DFT results

r2SCAN+rVV10 predicts that the reaction O-Ni(C5H5)* + H2O → O-Ni(OH)* + CpH (co-reactant's ligand exchange; following O-H* + NiCp2 → O-Ni(C5H5)* + CpH; the grafted Ni is bonded to one O of the surface) on OH-terminated α-cristobalite SiO2(101), 4.9 single SiOH/nm² (1.63 nm² simulation cell) has a formed Ni-O bond length in the final state (FS) of 1.80 angstrom.